layered hexagonal (held flat) GaN with Dy on 4.17% of the cation sites, stress-free, one quasi-random Ga46Dy2N48 cell by r²SCAN+rVV10 => cell volume normalized per cation site 22.64 Å^3, ratio of lattice constants c/a 1.413
wurtzite ZnO with Mn on 25% of the cation sites, stress-free, one quasi-random Zn36Mn12O48 cell, single domain by HSE06 (remark: not checked against measurements; an electronic state is unsure) => piezoelectric stress constant e33 1.19 C m⁻², piezoelectric stress constant e31 -0.57 C m⁻², piezoelectric stress constant e15 -0.42 C m⁻², piezoelectric modulus e<sub>31</sub>,f of a laterally clamped film -1.20 C m⁻²
the product complex of the gas-phase protolysis ZrH2Cl2 + H2 → ZrH3Cl + HCl, singlet by ωB97M-V//ωB97X-D3(BJ) (remark: not checked against measurements) => ΔH(298 K) relative to separated reactants 172.4 kJ mol⁻¹
reaction Cu(Me-amd)* → Cu* + Me-amd* on Al-terminated θ-CuAl2(001) precovered with 6.2 C2H5 per nm², 1.46 nm² cell, Me-amd: N,N'-dimethylacetamidinate by rev-vdW-DF2 (remark: the layer has a lower arrangement that the search missed; the barrier may be far too high, as the path may not begin at the reactant's lowest pose; the saddle has no imaginary mode on a rigid slab; the surface itself rearranges) => transition-state Cu–N bond length for the bond being broken 2.49 Å, q<sub>Bader</sub>(ads) at the TS -1.86 e, ZPE difference between transition state and initial state 0.02 eV
Ge(100)(2×1)-H, one H atop each dimer atom, etch step (*Ge)2(*GeH)GeF + F(g) → (*Ge)2GeF2 + *GeH• (F• breaking the Ge-Ge dimer bond), surface area of 1.28 nm² per cell by rev-vdW-DF2//r²SCAN+rVV10 (remark: r2SCAN+rVV10 missed its lab check on barriers; a barrierless path may exist; its electronic state is in doubt; semilocal DFT tends to lower or remove radicals' barriers) => E<sub>TS</sub> − E<sub>IS</sub> 0.20 eV, transition-state energy vs. reactants at infinite separation -3.37 eV, reverse activation energy 0.17 eV
isolated N adatom on the clean, W-terminated WC(0001) surface by r²SCAN+rVV10 (remark: this method missed its lab check on barriers) => minimum activation energy for surface diffusion by hopping 1.010 eV
TiAl (P4/mmm), L10 structure, under a constant hydrostatic tension of 2 GPa, in tension along [001], other stresses relaxed, stress and strain counted from the hydrostatic state by r2SCAN => minimum phonon frequency over q-points commensurate with a small supercell at a tensile strain of 2.5% (excluding acoustic modes at Γ, imaginary given as negative) 2.22 THz
breaking of the silicon-silicon bond in SiF<sub>3</sub>-SiH<sub>2</sub>OH (a molecular model of silicon) by the OH⁻ ion in water, explicit solvation by 3 further H2O, 1 mol dm⁻³ etchant, by an associative mechanism by ωB97M-V/SMD//B3LYP-D4 (remark: this method missed its lab check) => reactant complex (RC) electronic energy relative to infinitely separated reactants -90.5 kJ mol⁻¹, electronic energy of the first transition structure (Si–O formation accompanied by H transfer) measured from the reactants at infinite separation -77.8 kJ mol⁻¹, first-intermediate (adduct) electronic energy relative to the free reactants -160.0 kJ mol⁻¹, electronic energy of the second transition state relative to the separated reactants (Si-O forms, Si-Si breaks and H transfer) -70.8 kJ/mol, ΔE<sub>elec</sub> of INT2 (bond broken, new group on the center) vs. separated reactants -107.1 kJ mol⁻¹, relative electronic energy of TS3 (transfer of 3 H, separated reactants = 0) -71.4 kJ mol⁻¹
h-boron nitride, (Si<sub>B</sub> + V<sub>B</sub>) complex, at the measured lattice, charge -2, atom: Si with 4 N at 1.64 to 1.92 Å, part of the defect by r²SCAN ΔSCF (remark: such values missed their lab check; the frozen core may make Si's shifts 10 to 20% too large) => Si 2p XPS chemical shift vs. Si on the B site (q = +1) -2.70 eV, initial-state contribution to the Si 2p core-level shift relative to substitutional Si on the B site in charge state +1 -2.65 eV, Si 2p XPS shift due to final-state effects (referenced to silicon substituting for boron in the +1 charge state) -0.05 eV
a-SiO_x with x = 1.5 (simulation cell: Si<sub>44</sub>O<sub>66</sub>), reaction Si-O + H2 → Si-H + H-O of one molecule with one Si-O bond, in the activated complex for reaction at Si in 4-fold O coordination, cleaving a typical 1.6 Å bond to O that links 2 Si at an angle of 156° by r²SCAN+rVV10 (remark: the glass is a bond-switching model; the attacked bond doesn't fully break; a higher saddle may lie on the way) => partial charge of the attacked silicon from Bader analysis 3.22 e, net Bader charge on the departing O -1.54 e, net Bader charge on the reacting molecule's attacking H -0.61 e, net atomic charge of the transferred H from Bader analysis 0.57 e
cobalt monosilicide (P2<sub>1</sub>3, #198), free-standing 0.76 nm thick (111) film, 12 atomic layers, inequivalent faces, top face Co-terminated and cut 0.71 Å above the next Si layer, with an ordered Cl overlayer of 3 atoms/nm² on the top face by RPBE on rescaled r²SCAN geometries (remark: functionals differ widely on its moments) => DOS at E<sub>F</sub> per conductor atom 0.620 states/(eV atom)
rebonded SB step model of otherwise clean Si(001)-(2 × 1), reaction GeH3* → GeH2* + H* (decomposition of an adsorbed fragment; the group's H moves to a surface Si atom that is two bonds from its site, and its Ge atom bonds to a surface Si atom that is bonded to its site) at two neighbouring rebonded atoms at a step's foot (Si-GeH3 and Si-H), A = 4.73 nm² per surface cell by transition-state theory on r²SCAN+rVV10 (remark: this method missed its lab check on barriers; a bare dimer is flat rather than buckled in some state; a spin crossing wasn't calculated; its electronic state is in doubt; the steps were kept buckled, though a level form with spins is lower in some methods) => log10[k(400 °C)/s⁻¹] 9.0, log10[k(600 °C)/s⁻¹] 9.9, log10[k(800 °C)/s⁻¹] 10.4, log10[k(1000 °C)/s⁻¹] 10.8